{"compound": "(100)-oriented CsSiP2O7F surface", "space_group": "#4", "system": "terminated by O over F, O and Si", "method": "r2SCAN", "surface energy σ [J m⁻²]": 0.58}
{"compound": "Ca3Ga2As4", "space_group": "Pnnm", "system": "(110) surface, ending in As over Ga, Ca and As", "method": "r2SCAN", "surface energy σ [J m⁻²]": 0.67}
{"compound": "(001)-oriented double perovskite ReMnSr2O6 surface", "system": "terminated by a half layer of Sr2O2 over 2 O, MnRe, 2 O, Sr2O2 and 2 O", "method": "r2SCAN", "surface energy σ [J m⁻²]": 1.13}
{"compound": "(0001)-oriented InGeTe3 surface", "space_group": "#148", "system": "terminated by 3 Te over Ge", "method": "r2SCAN+rVV10", "surface energy σ [J m⁻²]": 0.14}
{"compound": "(100)-oriented SrCu(OH)4·H2O surface", "space_group": "#13", "system": "terminated by a half layer of O over H and H", "method": "r2SCAN", "surface energy σ [J m⁻²]": 0.26}
{"compound": "Zr6ZnSn", "space_group": "Pm-3", "system": "(110) surface, ending in half a plane of ZnSn over 2 Zr", "method": "r2SCAN", "surface energy σ [J m⁻²]": 1.78}
{"compound": "(011)-oriented CuCd2P2O8 surface", "space_group": "#2", "system": "terminated by Cd over O", "method": "r2SCAN", "surface energy σ [J m⁻²]": 0.61}
{"compound": "(110)-oriented VCu3Te2Se2 surface", "space_group": "#35", "system": "terminated by a half layer of Cu over Te", "method": "r2SCAN", "surface energy σ [J m⁻²]": 0.45}
{"compound": "(100)-oriented AuSeO3 surface", "space_group": "#2", "system": "terminated by O over Se and O", "method": "r2SCAN+rVV10", "surface energy σ [J m⁻²]": 0.58}
{"compound": "(103)-oriented tetragonal SRO327 surface", "system": "terminated by a half layer of O over Sr", "method": "r2SCAN", "surface energy σ [J m⁻²]": 1.37}
{"compound": "TlNdTe2", "space_group": "R-3m", "system": "(10-110) surface, ending in Te over TlNd", "method": "r2SCAN+rVV10", "surface energy σ [J m⁻²]": 0.44}
{"compound": "(001)-oriented SmCs3P2S8 surface", "space_group": "#14", "system": "terminated by Cs over S", "method": "r2SCAN+rVV10", "surface energy σ [J m⁻²]": 0.22}
{"compound": "Sc4Sb3Se", "space_group": "Cmmm", "system": "(110) surface, ending in half a plane of SbSe over 2 Sc", "method": "r2SCAN", "surface energy σ [J m⁻²]": 1.17}
{"compound": "(010)-oriented ordered SrTe0.75Se0.25 surface", "space_group": "#13", "system": "terminated by Sr2TeSe over Sr2Te2", "method": "r2SCAN+rVV10", "surface energy σ [J m⁻²]": 0.81}
{"compound": "(11-20)-oriented GaCdSbSe surface", "space_group": "#160", "system": "terminated by GaCdSbSe over GaCdSbSe", "method": "r2SCAN+rVV10", "surface energy σ [J m⁻²]": 0.55}
{"compound": "(10-1)-oriented Ti2CsCl7 surface", "space_group": "#11", "system": "terminated by Cl over 2 Cl", "method": "r2SCAN+U+rVV10", "surface energy σ [J m⁻²]": 0.15}
{"compound": "Rh", "space_group": "Fm-3m", "system": "(100) surface, ending in Rh over Rh", "method": "r2SCAN", "surface energy σ [J m⁻²]": 2.67}
{"compound": "(001)-oriented ZnSrF4 surface", "space_group": "#88", "system": "terminated by 2 F over SrZn", "method": "r2SCAN", "surface energy σ [J m⁻²]": 0.54}
{"compound": "Ca3BN3", "space_group": "P4/mmm", "system": "(110) surface, ending in Ca3BN3 over Ca3BN3", "method": "r2SCAN", "surface energy σ [J m⁻²]": 0.69}
{"compound": "(101)-oriented tetragonal dimagnesium cobalt pentahydride surface", "system": "terminated by Mg2H3 over 2 H", "method": "r2SCAN", "surface energy σ [J m⁻²]": 0.65}
{"compound": "(010)-oriented low-temperature 4H-strontium manganese trioxide surface", "system": "terminated by a half layer of Sr2O2 over 2 O", "method": "r2SCAN+U", "surface energy σ [J m⁻²]": 1.08}
{"compound": "Ca2PtRhO6", "space_group": "C2/m", "system": "(101) surface, ending in 2 O over O", "method": "r2SCAN", "surface energy σ [J m⁻²]": 1.39}
{"compound": "monazite-type LaAsO4", "space_group": "P21/c", "system": "(001) surface, ending in O over 2 O", "method": "r2SCAN", "surface energy σ [J m⁻²]": 0.67}
{"compound": "SrRuO3", "space_group": "P21/m", "system": "(001) surface, ending in O over Sr", "method": "r2SCAN", "surface energy σ [J m⁻²]": 1.33}
{"compound": "(101)-oriented Co2PuSi2 surface", "space_group": "#139", "system": "terminated by a half layer of Pu over Co", "method": "r2SCAN", "surface energy σ [J m⁻²]": 2.07}
{"compound": "(10-10)-oriented In2AuPd surface", "space_group": "#164", "system": "terminated by In over PdAu", "method": "r2SCAN", "surface energy σ [J m⁻²]": 0.75}
{"compound": "oldhamite (calcium monosulfide)", "system": "(100) face, terminated by CaS over CaS", "method": "r2SCAN", "surface energy σ [J m⁻²]": 0.51}
{"compound": "(001)-oriented Pd2Ca2Sb surface", "space_group": "#15", "system": "terminated by a half layer of Sb over Ca", "method": "r2SCAN", "surface energy σ [J m⁻²]": 0.98}
{"compound": "Rb3TiF7", "space_group": "P4/mbm", "system": "(110) surface, ending in half a plane of Rb2F2 over Rb", "method": "r2SCAN", "surface energy σ [J m⁻²]": 0.25}
{"compound": "(130)-oriented Pd3Ge surface", "space_group": "#63", "system": "terminated by Ge over Pd", "method": "r2SCAN", "surface energy σ [J m⁻²]": 1.22}
{"compound": "(102)-oriented Bi2HoO4Br surface", "space_group": "#123", "system": "terminated by O over O and Bi", "method": "r2SCAN", "surface energy σ [J m⁻²]": 0.59}
{"compound": "(10-14)-oriented Zr2MgN surface", "space_group": "#166", "system": "terminated by Zr over MgN", "method": "r2SCAN", "surface energy σ [J m⁻²]": 1.41}